Computed values

When Sb on the Te site (Sb_{Te}) (next to 3 Hg and 1 Zn) in Cd2HgZnTe4 in P3m1, #156 (1 in 16) is calculated with r2SCAN, the substitutional energy is 1.07 eV. When the (11-20) facet of K4ZnP2 in R-3m, #166 (11.3 Å film) is calculated with PBE, the E_vac − E_VBM is 2.71 eV. We ran r2SCAN on the (0001) surface of Tl6TeO6 in R-3 (3.7 Å film) and found that its E_vac − E_VBM is 5.55 eV. We ran r2SCAN on a (110) surface slab of gallium bismide (about 11 Å thick) and found that its conduction band minimum below the vacuum level is 4.05 eV. When the neutral B self-interstitial (B_{i}) in AlBP2 in P-4m2, #115 (32-atom cell) is calculated with r2SCAN, the net spin magnetisation per cell is 1 Bohr magnetons and the maximum spin magnetic moment on a single atom is 0.055 Bohr magnetons. We ran r2SCAN on the (11-20) facet of scandium orthoaluminate in R3c, #161 (5.1 Å film) and found that its E_vac − E_VBM is 6.69 eV. When a two-dimensional (2D) nanosheet of Cu2STe in P4mm, #99 (2 layers) is calculated with r2SCAN, the density of states within about 0.2 eV of the Fermi energy is 0.621 states/eV per atom. We ran PBE on D022 VAl3 in I4/mmm and found that its average Fermi velocity is 2.127 10⁵ m/s. When rock-salt HfN in Fm-3m is calculated with PBEsol (remark: doubtful: it includes the strain energy of another functional's geometry), the heat of formation is -1.89 eV atom⁻¹. In the lab, it shows a formation enthalpy of -88.2 kcal/mol (B1, 298 K). When the (10-10) facet of wurtzite zinc monosulfide in P63mc, #186 (6.7 Å film) is calculated with HSE06@PBE, the theoretical energy gap is 3.47 eV. In the lab, bulk ZnS (2H, P63mc) shows a band gap of 3.91 eV (2 K, gap at Gamma). When Sn9Si in R3m, #160 is calculated with PBEsol, the lattice parameter along the a axis is 4.547 Å and the c-axis lattice parameter is 55.79 Å. We ran r²SCAN+rVV10 on the (1 0 0) facet of LiCoAs in P4/nmm, #129 (7.5 Å film) and found that its density of states within about 0.2 eV of the Fermi energy is 0.565 states/eV per atom. We ran PBE on HfTa3O8 in Pmmm, #47 (remark: doubtful: it includes the strain energy of another functional's geometry) and found that its heat of formation is -2.78 eV atom⁻¹. When a neutral Nb vacancy (V_{Nb}) (site 1 of 2) in NbSiC2 in P3m1, #156 (32-atom cell) is calculated with LDA, the average outward breathing displacement of the defect's nearest neighbours is 0.093 Å and the max. displacement of host atoms is 0.110 Å. We ran PBEsol on Nb substituting for Mo in a sheet of ZrMo2O8 (16.7% Nb) and found that its net spin magnetisation per cell is 1 Bohr magnetons. When Al4PAs3 in Cm, #8 is calculated with PET-OMat-S+D3(BJ) (machine-learned potential), the cell volume per atom is 22.1 Å³ per atom.